Simulation summary

We ran DFT (PBEsol) on B-doped layered hexagonal AlN (16.7% of cation sites, layers held flat) (+2% biaxial strain relative to the wurtzite phase's (0001) plane, one Al40B8N48 SQS cell) (remark: not checked against measurements) and found that its energy difference from the wurtzite film, E − E_film(wurtzite) is 273.0 meV per formula unit.